Computed values

crystal  case  functional  remark  result
amorphous InGaZnO4 quenched at 3 K/ps  Zn atom (bonded to 4 O; 3.17 Å from the defect) at an O vacancy (charge +2; the missing O was bonded to 2 Ga and 1 Zn; nearest metals Ga at 1.9 Å, Ga at 2.0 Å, Zn at 2.7 Å, Zn at 2.8 Å and Zn at 3.2 Å)  LAK on r²SCAN geometries  such values missed their lab check; a learned potential made the glass  ⁶⁷Zn quadrupole coupling constant (C_Q) -18.4 MHz
Ga-doped monoclinic Hf0.5Zr0.5O2 (P21/c) with Ga on 12.5% of cation sites and charge-compensating vacancies on 3.12% of O sites  clamped to the polar phase's (111) plane at -2% biaxial strain, in its own lowest orientation, one quasi-random Hf14Zr14Ga4O62 cell  r²SCAN+rVV10  not checked against measurements; the monoclinic phase is strongly distorted  mean static dielectric constant at fixed strain 20.1; clamped out-of-plane static permittivity, long axis ≈55° and twofold axis ≈55° from the film normal, normal within its acute angle 20.2; one third of the trace of the optical dielectric tensor 4.60; minimum principal value of the static relative permittivity tensor at fixed strain 15.9; intermediate principal static dielectric constant (strain-clamped) 19.8; maximum principal value of the clamped static dielectric tensor (constant strain) 24.4